Computed values

When HCOOH* dissociation to HCOO* + H* on C₂H₅/Ru(0001) with 4.9 C₂H₅ species/nm² (lateral cell area: 1.02 nm²) is calculated with r2SCAN+rVV10//rev-vdW-DF2 (remark: not checked against measurements; the layer has a lower arrangement that the search missed; the search may have missed a lower arrangement of the layer), the ΔE of reaction with adsorbates at infinite separation is -1.48 eV. We ran RPBE//rev-vdW-DF2 on the reaction CH3CCH3* → CH3CCH2* + H* on Al-terminated Ni2Al3(10-11) (remark: not checked against measurements) and found that its ΔE of reaction with adsorbates at infinite separation is 0.32 eV. When the reaction Pt(CH3)* → Pt* + CH3* on Pt(111) is calculated with RPBE//rev-vdW-DF2 (remark: this method puts whole depositions too far uphill), the ΔE of reaction with adsorbates at infinite separation is 0.38 eV. When the reaction Ir(C2H4)2(Cp)* + O* → Ir(C2H4)2* + cyclo[CH(O)CHCHCHCH]* on Ir(211) is calculated with r2SCAN+rVV10//rev-vdW-DF2 (remark: this method puts whole depositions too far uphill; an adsorbate's ring lies on the surface, and has nearly left its metal), the ΔE of reaction with adsorbates at infinite separation is 0.08 eV. When the reaction Mo(C6H6)2* + O* → Mo(cyclo[CCHCHCHCHCH])(C6H6)* + OH* on Mo(111) is calculated with RPBE//rev-vdW-DF2 (remark: this method puts whole depositions too far uphill; an adsorbate's ring lies on the surface, and has nearly left its metal), the ΔE of reaction with adsorbates at infinite separation is -2.52 eV. When the reaction Y-O-H* + ZrCl4 → Y-O-ZrCl3* + HCl (next cycle's ligand exchange; following O-H* + YCp3 → O-Y(C5H5)2* + CpH and then O-Y(C5H5)2* + H2O → O-Y(C5H5)(OH)* + CpH and then O-Y(C5H5)(OH)* + H2O → O-Y(OH)2* + CpH; the grafted Y is bonded to three O and one OH of the surface) on OH-terminated α-cristobalite SiO₂(101) with 4.9 OH nm⁻² as single silanols (lateral cell size 1.63 nm²) is calculated with rev-vdW-DF2//r2SCAN+rVV10 (remark: not checked against measurements; a surface group had already gained or lost an atom, unlike in the equation; the starting fragment isn't quite the equation's), the energy of reaction ΔE_r (reactants and products both separated) is -0.60 eV, the overall reaction energy at the most favourable site found (isolated reactants → isolated products) is -0.76 eV, the energy change on going from infinitely separated reactants to surface-bound products, before any desorb is -1.22 eV and the energy change on desorption of the product molecule (adsorbed → gas) is 0.63 eV. We ran rev-vdW-DF2 on splitting of Rh(CH₂CHCH₂)(CO)₂* into co-products Rh(CH₂CHCH₂)(CO)* and CO* on the (100) face of rhodium (remark: this method puts whole depositions too far uphill) and found that its ΔE of reaction with adsorbates at infinite separation is -0.24 eV. When the reaction Al(N(CH3)2)2(Me-amd)* → Al(N(CH3)2)2* + Me-amd* on Al/Cu-terminated θ-CuAl2(101) (Me-amd: N,N'-dimethylacetamidinate) is calculated with optB88-vdW//rev-vdW-DF2 (remark: this method puts whole depositions too far uphill), the ΔE of reaction with adsorbates at infinite separation is 0.26 eV.